RPBE+D4 predicts that Ti diffusion along the coincidence interface of Cu(111) with two sheets of graphene (graphene strained by -1.5% and -1.5% to fit a 12:13 surface-cell match at 16.1° rotation) (remark: the same calculation in r2SCAN missed its lab check; an idealized interface) has an energy of the pair of substitutional Ti and a vacancy on Cu sites above the most stable state of Ti there of 1.17 eV.